According to r²SCAN, Th2O2S (P-3m1) has a mass density of 9.65 g/cm^3, an energy relative to competing phases of 17 meV atom⁻¹, an atomization energy per atom of 7.42 eV per atom and an electronic DOS g(E$_{F}$) of 0.28 per eV per atom.
At the r²SCAN level, GaSi$_{2}$As (Pmn2$_{1}$) shows a mass density of 3.89 g/cm^3, an energy relative to competing phases of 44 meV atom⁻¹ and an atomization energy per atom of 3.94 eV per atom.
According to r²SCAN, Co$_{3}$Ir (C2/m) has a largest atomic magnetic moment of 2.04 Bohr magnetons, a magnetic polarization J of 1.51 T, an abs((N_↑ − N_↓)/(N_↑ + N_↓)) at E$_{F}$ of 59 % and a FM stabilisation energy against the most favourable competing order of 43 meV per magnetic atom.
At the HSEsol level, rock-salt CdS (Fm$\bar{3}$m) shows a calculated direct band gap of 2.91 eV, a calculated SOC-corrected band gap of 1.09 eV, a mass density of 6.13 g/cm^3 and an energy relative to competing phases of 103 meV atom⁻¹. As measured, CdS (P63mc) has a band gap of 2.4 eV (295 K). As measured, CdS (wurtzite, P63mc) has a band gap of 2.45 eV (direct). As measured, CdS (wurtzite, zincblende) has a density of 4.82 g/cm³ (300 K).
At the r²SCAN level, Ag$_{4}$Au$_{4}$As (I4/mmm) shows a magnetic moment per atom of 0.00 μB/atom.
At the r²SCAN level, LiTa$_{5}$O$_{13}$ (Pmc2$_{1}$) shows a magnetic moment per atom of 0.00 μB/atom.
At the r2SCAN+rVV10, harmonic level, AgInSeS (I2$_{1}$2$_{1}$2$_{1}$) shows a r2SCAN wavenumber of the lowest Γ-point optical phonon (negative when imaginary) of 4 cm⁻¹, a highest optical phonon frequency at the Gamma point calculated with r2SCAN without LO/TO splitting of 314 cm⁻¹, a lowest phonon frequency at cell-doubling wave vectors from r2SCAN (negative values denote imaginary modes) of 19 cm⁻¹, a r2SCAN most negative phonon frequency (0 if no imaginary modes) of 0 cm⁻¹, a maximum phonon frequency (r2SCAN) of 331 cm⁻¹ and a phonon DOS centroid (r2SCAN) of 148 cm⁻¹.
At the r2SCAN+rVV10 level, HgTa$_{2}$S$_{4}$ (P1) shows an interlayer slip barrier per unit area of 0.27 meV/Å² and a sliding energy barrier (higher value if there are two interlayer gaps) of 0.27 meV/Å².
According to r²SCAN, Si$_{3}$O$_{6}$S(11$\bar{1}$) (P2$_{1}$) (remark: perhaps lowered by a distortion) has a specific surface energy of 1.60 J/m^2.
At the PBEsol level, LaNi2In2 (C2/m) shows a formation energy from the elements of -0.42 eV per atom.
At the r²SCAN level, ReN (Pm-3m) shows an elastic shear modulus of 201 GPa and a Young's modulus of 516 GPa.
According to r2SCAN+U, Sr2NiNbO6 (I4/m) (remark: the magnetic order is undecided) has a largest atomic magnetic moment of 1.11 Bohr magnetons, a magnetic polarization J of 0.10 T, an abs((N_↑ − N_↓)/(N_↑ + N_↓)) at E$_{F}$ of 100 % and a FM stabilisation energy against the most favourable competing order of 0.0 meV per magnetic atom.
At the r²SCAN level, CaScHf$_{2}$N$_{4}$(01$\bar{1}$5) (R$\bar{3}$m) shows a specific surface energy of 1.72 J/m^2.
At the r²SCAN level, Ni3Ta7O20 (Cmm2) shows a K$_{0}$ of 205 GPa.
At the r²SCAN level, Mo$_{3}$Au$_{2}$N$_{2}$ (P$\bar{3}$m1) shows an atomic volume of 12.9 Å3/atom.
At the HSE06 level, YBi$_{3}$O$_{6}$ (R$\bar{3}$) shows a calculated direct band gap of 3.62 eV and a calculated SOC-corrected band gap of 3.21 eV.
According to GW (G₀W₀@r2SCAN), ordered MgGe$_{0.5}$Si$_{0.5}$P$_{2}$ (I$\bar{4}$) (start: r²SCAN) has a calculated band gap E$_{g}$ of 2.31 eV.
At the r²SCAN level, CsPt$_{5}$Ga$_{8}$ (P4/mbm) shows a K$_{0}$ of 50 GPa.
At the r²SCAN level, ordered W$_{0.5}$Mo$_{0.5}$O$_{3}$ (P$\bar{1}$) shows a K$_{0}$ of 41 GPa.
According to r²SCAN, Sc$_{2}$ZrRe$_{5}$ (R$\bar{3}$m) has a mass density of 13.17 g/cm^3, an energy relative to competing phases of 46 meV atom⁻¹, an atomization energy per atom of 6.76 eV per atom and an electronic DOS g(E$_{F}$) of 0.56 per eV per atom.
At the r²SCAN level, Ca$_{2}$MgMoO$_{6}$(01$\bar{1}$5) (R3) shows a specific surface energy of 1.27 J/m^2.
At the r²SCAN level, Ti4Al2C3 (P-3m1) shows an elastic shear modulus of 43 GPa and a Young's modulus of 120 GPa.
At the r²SCAN level, Li$_{7}$Zn$_{4}$GaN$_{6}$(301) (C222) shows a specific surface energy of 1.25 J/m^2.
According to r²SCAN, Zn$_{2}$InTi$_{2}$TaO$_{10}$(120) (Pbcm) has a specific surface energy of 0.91 J/m^2.
At the r²SCAN level, Y$_{5}$Rh$_{4}$Ge$_{10}$(310) (P4/mbm) shows a specific surface energy of 1.39 J/m^2.
According to r2SCAN+rVV10, C$_{3}$H$_{3}$N$_{3}$S$_{3}$ (P$\bar{1}$) has a mass density of 1.85 g/cm^3, an energy relative to competing phases of 100 meV atom⁻¹ and an atomization energy per atom of 4.53 eV per atom.
At the r2SCAN+rVV10 level, the (110) surface of Li3NbS4 (I41/amd) shows a VBM depth below vacuum of 6.13 eV.
According to r²SCAN, the (100) surface of K2ZnSi4 (P-4m2) has a VBM depth below vacuum of 2.84 eV.
At the r²SCAN level, pyrite-type MgSe$_{2}$ shows a formation energy from the elements of -0.99 eV per atom.
At the the study of adsorption in HSE06 (starting from r2SCAN's structures) level, Hf$_{2}$Ge$_{2}$PS(001) (P4/nmm) shows an adsorption energy E$_{ads}$ of H at the HSE06 level of 0.91 eV, an adsorption energy E$_{ads}$ of CO calculated with the HSE06 hybrid functional of -0.44 eV and a HSE06 adsorption energy difference E$_{ads}$(H) − E$_{ads}$(CO) of 1.35 eV.
According to r²SCAN, CsZr$_{28}$Se$_{30}$ (Pmm2) has a formation energy from the elements of -1.55 eV per atom.
According to r²SCAN, CaCoB$_{2}$(101) (Pnma) has a workfunction of 2.19 eV.